[GGA-PBEsol] ordered Ga₂P₀.₅Sb₀.₅Bi (#121), +4.5% uniaxial strain along [001], other dimensions held: E(ε) − E(0) = 12.43 meV atom⁻¹, tension-positive uniaxial stress = 3.260 GPa